Simulation summary

r2SCAN+rVV10 shifted to the HSE06 gap predicts that C₇H₇BF₃KO (space group Pca2₁) has a n (E ∥ a, λ = 589 nm) of 1.60, a b-axis refractive index at 589 nm of 1.71 and a refractive index n in the crystallographic c direction at λ = 589 nm of 1.59.